With r²SCAN+U, we obtain for O9P2U2 (Cmce) a 11 component of the elastic stiffness tensor in Voigt notation of 202 GPa, a 12 component of the elastic stiffness tensor in Voigt notation of 65.9 GPa, a 13 component of the elastic stiffness tensor in Voigt notation of 77.1 GPa, a 22 component of the elastic stiffness tensor in Voigt notation of 231 GPa, a 23 component of the elastic stiffness tensor in Voigt notation of 138 GPa and a 33 component of the elastic stiffness tensor in Voigt notation of 219 GPa.
Calculations on AuNd2P3 (Pnma) with r²SCAN yield a 44 component of the elastic stiffness tensor in Voigt notation of 44.8 GPa, a 55 component of the elastic stiffness tensor in Voigt notation of 51.7 GPa and a 66 component of the elastic stiffness tensor in Voigt notation of 40.4 GPa.